* rhombohedral SnGeO3 (R-3, rhombohedral): HSE06+D3 V/N 14.2 Å³/atom
* cubic SnMo2O8 (P2_13, cubic): DFT-r2SCAN dn_avg/dP 3.02 10⁻³ per GPa, maximum stress-optic coefficient 6.51 per TPa, max. AOFM for longitudinal acoustic waves 0.93 10⁻¹⁵ s³/kg, Brillouin figure (n⁷p²/ρv)_max 57.2 10⁻⁹ m² s/kg
* Sr3Ca2YAlSn5O18 (P21/m), gap: HSE06, wavelength: 589, thickness: 500: r²SCAN with independent particles and HSE06's gap, where absorption reaches 1 per μm (remark: by direct transitions alone, 0.26 eV above the indirect gap) photon energy at which the absorption coefficient reaches 1 μm⁻¹ 4.50 eV
* α-arsenic(III) telluride (C2/m, monoclinic), temperature: 600, bands: hse06, carriers: electrons, doping: 19: strained cells' stresses (r²SCAN+rVV10) longitudinal modulus M passed to AMSET 51 GPa
* orthorhombic carborundum (SiC) (Pbca, orthorhombic): a fit to the RPA's screening (on r²SCAN's bands) screening wave vector 1.42 Å⁻¹
* monoclinic Pt2SnSb2Te (P2_1, monoclinic), temperature: 300: r²SCAN+rVV10 (remark: without scattering by electrons) max. principal κ_L (300 K, BTE, r2SCAN) 12.71 W/mK, isotope-pure κ_ph at room temperature, averaged over directions (BTE, r2SCAN) 12.63 W/mK, lattice thermal conductivity along the a axis at room temperature from the Boltzmann transport equation with r2SCAN 12.35 W/mK, κ_lat,b (300 K, BTE, r2SCAN) 12.71 W/mK, κ_L along c at room temperature (r2SCAN-BTE) 12.15 W/mK
* tetragonal Tb2CrTaO7 (P4_122, tetragonal): r²SCAN+U shear modulus of elasticity 108 GPa, E-modulus 273 GPa
* tetragonal Y3AlSi5 (I4_1md, tetragonal), (114) face: DFT-PBEsol E_surf 0.88 J/m²
* monoclinic SbSiTe3 (C2/m, monoclinic): HSE06+D3 V/N 30.3 Å³/atom
* cubic PtSbSe (P2_13, cubic): r²SCAN+rVV10 shear modulus of elasticity 43 GPa, E-modulus 114 GPa
* Ba4In2Te2Se5 (P4/mbm): r²SCAN+rVV10 net spin moment 0.00 Bohr magnetons per atom
* GaCCl6F (P-1), element: F: BSE on r²SCAN energy of the first F K-edge peak below the conduction band minimum (BSE) 3.1 eV, F K-edge linear dichroism 4.35 Mb
* CaFeN (P4/mmm): DFT-r2SCAN incompressibility 95 GPa
* monoclinic Rb6PdH2 (C2/m, monoclinic): r²SCAN+rVV10 net spin moment 0.00 Bohr magnetons per atom
* rhombohedral TlCu3In6SiTe13 (R3, rhombohedral): r²SCAN+rVV10 ρ 5.87 g/cm^3, decomposition energy (negative if stable) 42 meV/atom, crystal binding energy relative to isolated atoms 3.14 eV atom⁻¹
* Cu2MgSiSeS3 (Cm): DFT-HSE06 net spin moment 0.00 Bohr magnetons per atom